We ran mBEEF on a (100)-oriented slab of TaSiP (~8 Å thick, indexed on the ordered crystal's axes, outermost Ta replaced by W) and found that its WF is 5.0 eV.
We ran r2SCAN meta-GGA on a (1 0 1) slab of Fe2PtPdNi2 (space group P4/mmm, #123) (5.1 Å slab) and found that its WF is 4.5 eV.
We ran r2SCAN meta-GGA on a (10-10) film of CuSe2 (about 10 Å thick, with S for the outermost Se) and found that its WF is 5.3 eV.
We ran optB86b-vdW on a (0 0 1) slab of SrPd5Bi2 (space group Immm, #71) (11.5 Å slab) and found that its WF is 4.4 eV.
When a (10-10) slab of Sc2Se (space group P63/mmc, #194) (9.2 Å slab) is calculated with SOGGA, the WF is 2.9 eV.
When a (1 0 1) slab of RuNi2Ga3 (space group P4/mmm, #123) (8.4 Å slab) is calculated with GGA-PBEsol, the WF is 4.6 eV.
We ran GGA-PBEsol on a (100)-oriented slab of SmCoGe (t ≈ 11 Å, outermost Ge atoms replaced with Sn) (remark: doubtful) and found that its WF is 4.3 eV.
We ran HSEsol on a (1 1 0) slab of Y2CoZn (space group P4/mmm, #123) (9.6 Å slab) (remark: doubtful) and found that its WF is 3.4 eV.
We ran BEEF-vdW on a (0 0 1) slab of Ti5VRh6 (space group Immm, #71) (18.1 Å slab) and found that its WF is 4.4 eV.
We ran r2SCAN meta-GGA on a (1 0 0) slab of Sc2Cu2Sn (space group P4/mbm, #127) (3.5 Å slab) and found that its WF is 3.7 eV.
We ran rMS-RPBEl on a (0 0 1) slab of CaPtSi (space group P213, #198) (12.6 Å slab) and found that its WF is 3.6 eV.
We ran SOGGA on the (010) surface of Mo2Co3Si4 (space group Imm2) (17.3 Å film) and found that its WF is 4.6 eV.
We ran HSE06 hybrid DFT on the (001) surface of CaIn2Ir4Sn4 (space group I-42m) (9.6 Å film) and found that its WF is 4.7 eV.
When a (1 0 0) slab of CaRuRhC2 (space group I-4m2, #119) (3.7 Å slab) is calculated with GGA-PBEsol (remark: doubtful), the WF is 4.9 eV.
When a (10-10) slab of FeCo3 (space group P-3m1, #164) (10.6 Å slab) is calculated with HSE06 hybrid DFT (remark: doubtful), the WF is 4.5 eV.
We ran GGA-PBEsol on the (001) surface of IrAl2 (space group Cmcm) (23.1 Å film) and found that its WF is 4.3 eV.